DFT results

| Crystal | Case | Theory | Remark | Result |
|---|---|---|---|---|
| aqueous complex formation ([VO(H2O)5]^2+ + C2O4^2- = [VO(C2O4)(H2O)3] + 2 H2O) | ligand, in any protonation state: oxalate | r²SCAN-D4/SMD//B3LYP-D4 with 12 explicit outer waters | the same calculation in ωB97M-V/SMD missed its lab check; the method's mean absolute error on like measurements is 2.9 log units; a structure keeps a stray imaginary mode | log10 of the complex formation constant at 25 °C 12.0 |
| reaction [Mn(H2O)6]³⁺ + C2O4²⁻ ⇌ [Mn(C2O4)(H2O)4]⁺ + 2 H2O in aqueous solution | ligand, in any protonation state: oxalate | r²SCAN-D4/SMD//B3LYP-D4 with no outer waters | the same calculation in ωB97M-V/SMD missed its lab check; the method's mean absolute error on like measurements is 10.1 log units | log10 of the complex formation constant at 25 °C 35.0 |
| reaction [Pt(C3H2O4)(H2O)2] + C3H2O4²⁻ ⇌ [Pt(C3H2O4)2]²⁻ + 2 H2O in aqueous solution | ligand, in any protonation state: malonate | PBE0-D3(BJ)/SMD//B3LYP-D4 with 12 explicit outer waters | the same calculation in ωB97M-V/SMD missed its lab check; the method's mean absolute error on like measurements is 3.3 log units | log10 of the complex formation constant at 25 °C 6.7 |
| the aqueous equilibrium [Mn(H2PO4)(H2O)5]⁺ + H2PO4⁻ ⇌ [Mn(H2PO4)2(H2O)4] + H2O | ligand, in any protonation state: phosphate | ωB97M-V/SMD//B3LYP-D4 with 12 explicit outer waters | this method missed its lab check; the method's mean absolute error on like measurements is 2.5 log units | log10 of the complex formation constant at 25 °C 0.6; Δ_rG⦵(25 °C) -3.2 kJ/mol |